Computed values

| formula | system | functional | e²Qq/h of ¹¹⁵In [MHz] | Voronoi spin population of the atom [electrons] |
|---|---|---|---|---|
| bixbyite In2O3 | Tc_In center, charge +3, spin 1/2, on the In site with 6 O at a mean 2.19 Å, about C2 symmetry, nucleus: In with 5 O at 2.12 to 2.18 Å, 3.49 Å from the atom with the most spin, mean of 2 alike | r²SCAN on HSE06 geometries | 217 | 0.002 |